- Fe2ZrO5 [Cmcm], point defect O(i)⁰, 48-atom cell, from the pure elements: OFR2 (remark: doubtful: it includes the strain energy of another functional's geometry) formation enthalpy 0.5 eV
- Mg2Ge3O8 [P63mc], neutral Li interstitial, 26-atom cell, from the pure elements: SevenNet-0 (machine-learned potential) formation enthalpy -1.2 eV
- Ag4GeSb3Te8 [R-3m], point defect Ge(Te)⁰ (next to 3 Ag and 3 Sb), 32-atom cell, from the pure elements: r²SCAN+SOC (remark: doubtful: it includes the strain energy of another functional's geometry) formation enthalpy 1.1 eV
- W3RhB3 [Cmcm], point defect W(Rh)⁰, 42-atom cell, from the pure elements: DFT (PBEsol) formation enthalpy 1.2 eV
- calcium nitride hydride (Ca2NH) [Fd-3m], point defect V(Ca)⁰, 32-atom cell, from the pure elements: DFT (r2SCAN) formation enthalpy 4.9 eV
- Y8GeAs3Te3 [R-3m], neutral H interstitial, 30-atom cell, from the pure elements: MS1 (remark: doubtful: it includes the strain energy of another functional's geometry) formation enthalpy -0.6 eV
- Sc6PtTe2 [P31m], point defect Sc(i)⁰, 27-atom cell, from the pure elements: PET-OMat-S (machine-learned potential) formation enthalpy 3.4 eV
- VWCr2 [P4/mmm], neutral vanadium-on-tungsten antisite, 32-atom cell, from the pure elements: DFT (PBEsol) formation enthalpy -0.2 eV
- Ta3MoS7Se [R3m], point defect Mo(Ta)⁰ (site 2 of 3), 36-atom cell, from the pure elements: HSE06+D3(BJ) (remark: doubtful: it includes the strain energy of another functional's geometry) formation enthalpy 0.9 eV
- Pt5NiCu6 [Immm], point defect V(Pt)⁰ (site 3 of 3), 36-atom cell, from the pure elements: hybrid DFT (HSE06) (remark: doubtful: it includes the strain energy of another functional's geometry) formation enthalpy 1.6 eV
- Y2PdGa7 [P4mm], point defect H(i)⁰, 30-atom cell, from the pure elements: BEEF-vdW (remark: doubtful: it includes the strain energy of another functional's geometry) formation enthalpy 0.9 eV
- WTiMo2Te8 [P1], point defect V(Te)⁰ (site 2 of 8), 24-atom cell, from the pure elements: rVV10 (remark: doubtful: it relaxed to a cell whose proportions differ from the given one's by over 8%) formation enthalpy 1.4 eV